Computed values

C replacing O near the interface of an amorphous SiO2 layer on amorphous InGaZnO4, 1.2 Å into the amorphous SiO2 from interface 1 by TASK (remark: one site in one model; one charge is only metastable; the same calculation in HSE06 missed its lab check) → -1/-2 CTL referenced to the VBM of amorphous InGaZnO4 3.36 eV
W replacing Ga near the interface of an amorphous HfO2 layer on amorphous InGaZnO4, 2.8 Å into the amorphous InGaZnO4 from interface 1 by TASK (remark: one site in one model; a metastable level in HSE06; the glass itself may hold the carrier; a lower state of another sort isn't counted) → +3/+2 CTL referenced to the VBM of amorphous InGaZnO4 2.16 eV